Calculated properties

We ran DD-PBE0 on an interstitial H2 molecule in amorphous In-Ga oxide (In:Ga = 2:1) (mean over sites beside voids, Fermi level at the conduction band minimum, against H2 gas) (remark: a learned potential made the glass; not checked against measurements) and found that its defect formation energy ΔEf (charge state 0, H₂ not dissociated) is 0.35 eV.
We ran rev-vdW-DF2 on Ti₂P (No. 189) and found that its minimum P-Ti distance is 2.422 Å and its d_min(Ti-Ti) is 2.828 Å.
When the breakup of the loosely bound anionic complex AlCl₃(OH₂)⁻ into free Cl⁻ and neutral AlCl₂(OH₂) in vacuum is calculated with ωB97M-V//ωB97X-D3(BJ) (remark: not checked against measurements), the 0 K dissociation energy is 2.57 eV.
We ran PBEsol ΔSCF on r2SCAN geometries on the mean line of the regular Hf atoms 3 to 5.5 Å from the metal in the monoclinic HfO2(010) in a stack of monoclinic HfO2(010) between TiN(001) electrodes with 7.5 more O per nm² (remark: one small model of the interface; the oxide's binding energies are probably too high) and found that its ΔBE (Hf 4f, Fermi-referenced solid minus vacuum-referenced HfF₄ gas) is -8.76 eV.
When the aqueous conversion of [Bi(OH)2(H2O)4]⁺ (roughly octahedral, singlet) to [Bi(OH)2(H2O)2]⁺ (seesaw, singlet) (balanced by liquid water) is calculated with PBE0-D3(BJ)/SMD//B3LYP-D4 with no outer waters (remark: not checked against measurements), the ΔG° at 25 °C is -15.9 kJ mol⁻¹.
We ran r²SCAN on an O atom (bonded to 2 In and 1 Ga; 3.28 Å from the defect) at an O vacancy holding two H (charge 0; as two H on metals; the missing O was bonded to 2 In, 1 Ga and 1 Zn; nearest metals In at 2.1 Å, Zn at 2.2 Å, Ga at 2.3 Å, In at 2.6 Å and Zn at 3.0 Å) in InGaZnO₄ (amorphous) (remark: such values missed their lab check; a learned potential made the glass) and found that its ¹⁷O quadrupolar coupling constant C_Q is 5.16 MHz and its electric-field-gradient (EFG) asymmetry η is 0.33.
When Mo on Zr's site in Pb2ZrTiO6 (R3m) is calculated with DD-RSH-CAM (remark: less sure for a partly filled d or f shell; the carriers may be the host's own; a charge may not be stable), the (-1/-3) charge transition level above the VBM is 3.19 eV and the (-1/-3) charge transition level below the CBM is 1.19 eV.
When a Si dangling bond (backed by three Si, a centre of the Pb family) (charge -1; 0.9 Å into the Si from the interface; nearest its centre are Si at 0.0 Å, Si at 2.4 Å and Si at 2.4 Å) in a stack of SiO₂/Si(110) stack (structure 2) is calculated with PBEsol on HSE06 geometries (remark: atoms' shifts narrowly missed their lab check; one small model of the interface), the defect-induced O 1s BE shift in the initial-state approximation (one atom, 3.9 Å from the defect center) is -0.35 eV, the defect-induced Si 2p BE shift in the initial-state approximation (one atom, 4.0 Å from the defect center) is -0.39 eV and the defect-induced Si 2p BE shift in the initial-state approximation (one atom, 4.1 Å from the defect center) is -0.38 eV.